{"formula": "amorphous ternary oxide containing indium and zinc in a mole ratio of 1 to 3", "case": "In atom (neighbours O at 2.07, 2.09, 2.18 and 2.21 Å; nearest metal Zn at 2.99 Å; 2.61 Å from the defect) at an O vacancy holding one H (charge 0; as H on metal; the missing O was bonded to 2 In and 2 Zn; nearest metals In at 2.0 Å, Zn at 2.1 Å, Zn at 2.3 Å, In at 2.6 Å and Zn at 2.7 Å)", "xc": "r²SCAN", "remark": "not checked against measurements; a learned potential made the glass; it may ionize in a larger cell; this method's Ga and In couplings were 30 to 70% too small in two measured radicals; the isotropic part lacks core polarization; this form is never the stable one in HSE06", "¹¹⁵In isotropic hyperfine coupling constant [MHz]": 1022, "principal ¹¹⁵In hyperfine coupling constant of least magnitude [MHz]": 978, "principal value of A(¹¹⁵In) with the second-largest magnitude [MHz]": 982, "¹¹⁵In HFCC (largest-magnitude principal component) [MHz]": 1107}
{"formula": "glassy In2O3", "case": "In atom (neighbours O at 2.11, 2.14, 2.14, 2.19 and 2.35 Å; nearest metal In at 3.09 Å; 2.5 Å from the defect) at an O vacancy holding one H (charge 0; as H on metal; the missing O was bonded to 4 In; nearest metals In at 2.4 Å, In at 2.5 Å, In at 2.5 Å, In at 2.5 Å and In at 2.6 Å)", "xc": "HSE06 on r2SCAN geometries", "remark": "not checked against measurements; a learned potential made the glass; it may ionize in a larger cell; this method's Ga and In couplings were 30 to 70% too small in two measured radicals; the isotropic part lacks core polarization; this form is never the stable one in HSE06", "¹¹⁵In isotropic hyperfine coupling constant [MHz]": 508, "principal ¹¹⁵In hyperfine coupling constant of least magnitude [MHz]": 477, "principal value of A(¹¹⁵In) with the second-largest magnitude [MHz]": 478, "¹¹⁵In HFCC (largest-magnitude principal component) [MHz]": 569}
{"formula": "non-crystalline In–Ga–Zn oxide with [In]:[Ga]:[Zn] = 2:1:1", "case": "In atom (neighbours O at 2.13, 2.13, 2.21, 2.22, 2.28 and 2.30 Å; nearest metal Zn at 2.87 Å; 4.97 Å from the defect) at an O vacancy with one H 2.0 Å away (charge 0; as H on metal; the missing O was bonded to 1 In, 1 Ga and 1 Zn; the metals nearest to the vacant site are Ga at 1.7 Å, In at 2.3 Å, Zn at 2.6 Å, Zn at 2.9 Å and Ga at 3.4 Å)", "xc": "r²SCAN", "remark": "not checked against measurements; a learned potential made the glass; this method's Ga and In couplings were 30 to 70% too small in two measured radicals; the isotropic part lacks core polarization; this form is never the stable one in HSE06", "¹¹⁵In isotropic hyperfine coupling constant [MHz]": 92.1, "principal ¹¹⁵In hyperfine coupling constant of least magnitude [MHz]": 89.2, "principal value of A(¹¹⁵In) with the second-largest magnitude [MHz]": 89.6, "¹¹⁵In HFCC (largest-magnitude principal component) [MHz]": 97.4}
{"formula": "non-crystalline In–Ga–Zn oxide with [In]:[Ga]:[Zn] = 2:1:3", "case": "In atom (neighbours O at 2.06, 2.09, 2.11, 2.23 and 2.23 Å; nearest metal Ga at 3.00 Å; 3.19 Å from the defect) at an O vacancy with one H 3.5 Å away (charge 0; as H on metal; the missing O was bonded to 1 Ga and 3 Zn; the metals nearest to the vacant site are Zn at 1.6 Å, Zn at 2.0 Å, Zn at 2.0 Å, Zn at 2.2 Å and Zn at 3.2 Å)", "xc": "r²SCAN", "remark": "not checked against measurements; a learned potential made the glass; this method's Ga and In couplings were 30 to 70% too small in two measured radicals; the isotropic part lacks core polarization; this form is never the stable one in HSE06", "¹¹⁵In isotropic hyperfine coupling constant [MHz]": 85.0, "principal ¹¹⁵In hyperfine coupling constant of least magnitude [MHz]": 76.0, "principal value of A(¹¹⁵In) with the second-largest magnitude [MHz]": 77.0, "¹¹⁵In HFCC (largest-magnitude principal component) [MHz]": 102}